Calculated properties

r²SCAN gives an O atom (bonded to 1 Ga and 2 Zn; 3.26 Å from the defect) at an O vacancy (charge +2; the missing O was bonded to 1 Ga and 2 Zn; nearest metals Zn at 1.9 Å, Ga at 2.1 Å, Zn at 2.6 Å, Zn at 2.8 Å and Zn at 3.3 Å) in a-InGaZnO4 (remark: not checked against measurements; a learned potential made the glass; without the cell's charged background, about 0.2 eV higher per unit of positive charge; with the core hole its sign may differ) an initial-state O 1s core-level shift (CLS) from the mean O binding energy in the defect-free film of -0.12 eV and an O 1s BE shift (initial state only, same atom, defective minus pristine) of 0.29 eV.
r²SCAN predicts that an O atom (bonded to 1 In, 1 Ga and 2 Zn; 2.85 Å from the defect) at interstitial H (charge -1; as a hydroxyl; nearest metals Zn at 2.3 Å, Ga at 2.4 Å, Zn at 2.7 Å, In at 2.8 Å and Ga at 2.8 Å) in amorphous In-Ga-Zn oxide (In:Ga:Zn = 3:1:2) (remark: not checked against measurements; a learned potential made the glass; it may ionize in a larger cell; metals trap two of the electrons, and in HSE06 such forms are almost never as stable as charge +1; includes a lasting rearrangement of the glass; without the cell's charged background, about 0.2 eV higher per unit of positive charge; with the core hole its sign may differ) has an initial-state O 1s core-level shift (CLS) from the mean O binding energy in the defect-free film of 0.26 eV and an O 1s BE shift (initial state only, same atom, defective minus pristine) of 0.01 eV.
r²SCAN gives an O atom (bonded to 2 Ga and 2 Zn; to 2 Ga and 1 Zn without the defect; 3.56 Å from the defect) at an O vacancy holding two H (charge +2; as one H on metal and a hydroxyl; the missing O was bonded to 1 In, 2 Ga and 1 Zn; nearest metals Ga at 1.7 Å, Ga at 2.2 Å, In at 2.4 Å, Zn at 2.5 Å and Zn at 3.6 Å) in amorphous 1:2:1 indium-gallium-zinc oxide (remark: not checked against measurements; a learned potential made the glass; without the cell's charged background, about 0.2 eV higher per unit of positive charge; with the core hole its sign may differ) an initial-state O 1s core-level shift (CLS) from the mean O binding energy in the defect-free film of 0.15 eV and an O 1s BE shift (initial state only, same atom, defective minus pristine) of 0.04 eV.
r²SCAN gives an O atom (bonded to 1 In, 2 Ga and 1 Zn; 3.52 Å from the defect) at interstitial H (charge +1; as a hydroxyl; nearest metals Ga at 2.4 Å, Zn at 2.6 Å, In at 2.7 Å, Ga at 2.8 Å and In at 2.9 Å) in amorphous 2:2:1 indium-gallium-zinc oxide (remark: not checked against measurements; a learned potential made the glass; without the cell's charged background, about 0.2 eV higher per unit of positive charge; with the core hole its sign may differ) an initial-state O 1s core-level shift (CLS) from the mean O binding energy in the defect-free film of 0.24 eV and an O 1s BE shift (initial state only, same atom, defective minus pristine) of -0.05 eV.
r²SCAN gives an O atom (bonded to 2 In, 1 Ga and 1 Zn; 3.85 Å from the defect) at an O vacancy (charge 0; the missing O was bonded to 1 In, 1 Ga and 2 Zn; nearest metals Zn at 1.7 Å, In at 1.7 Å, Ga at 2.0 Å, Zn at 2.4 Å and Zn at 3.5 Å) in amorphous 2:1:3 indium-gallium-zinc oxide (remark: not checked against measurements; a learned potential made the glass; it may ionize in a larger cell; includes a lasting rearrangement of the glass; with the core hole its sign may differ) an initial-state O 1s core-level shift (CLS) from the mean O binding energy in the defect-free film of 0.37 eV and an O 1s BE shift (initial state only, same atom, defective minus pristine) of -0.41 eV.
r²SCAN predicts that an O atom (bonded to 3 In; 3.15 Å from the defect) at an O vacancy (charge +2; the missing O was bonded to 3 In; nearest metals In at 2.2 Å, In at 2.4 Å, In at 2.6 Å, In at 3.2 Å and In at 3.6 Å) in a-In2O3 (remark: not checked against measurements; a learned potential made the glass; without the cell's charged background, about 0.2 eV higher per unit of positive charge; with the core hole its sign may differ) has an initial-state O 1s core-level shift (CLS) from the mean O binding energy in the defect-free film of 0.04 eV and an O 1s BE shift (initial state only, same atom, defective minus pristine) of 0.00 eV.
r²SCAN gives an O atom (neighbours In at 2.14 Å (which has 6 O), In at 2.16 Å (5 O), In at 2.16 Å (6 O), In at 2.32 Å (6 O)) in amorphous oxide of In and Zn in the atomic ratio 5:1 (no defects, quench #1) (remark: not checked against measurements; a learned potential made the glass) an initial-state O 1s core-level shift (CLS) from the mean O binding energy in the defect-free film of 0.33 eV.
r²SCAN gives an O atom (bonded to 1 In and 3 Zn; 3.30 Å from the defect) at an O vacancy (charge +2; the missing O was bonded to 1 In, 1 Ga and 1 Zn; nearest metals Zn at 2.4 Å, In at 2.9 Å, Ga at 3.2 Å, Ga at 3.3 Å and Ga at 3.4 Å) in amorphous In-Ga-Zn oxide (In:Ga:Zn = 1:3:2) (remark: not checked against measurements; a learned potential made the glass; without the cell's charged background, about 0.2 eV higher per unit of positive charge; with the core hole its sign may differ) an initial-state O 1s core-level shift (CLS) from the mean O binding energy in the defect-free film of 0.23 eV and an O 1s BE shift (initial state only, same atom, defective minus pristine) of 0.31 eV.